DFT results

Q: What does r²SCAN give for Zn_Ni in NiAu₃ in #12 (1 of 8 replaced)?
A: The density of states within about 0.4 eV of the Fermi level is 0.590 states/eV per atom.

Task: estimate the HISS result for Pt_Ir in IrNi₂ in #139 (with 11.1% platinum).
Answer: density of states within about 0.4 eV of the Fermi level 0.765 states/eV per atom